Simulation summary

Formula	Symmetry	Method	Reflectance (450 nm) [%]	Reflectance (550 nm) [%]	Reflectance (633 nm) [%]	Reflectance (650 nm) [%]
SrIrAl6	P4/mmm	r2SCAN	49	47	52	55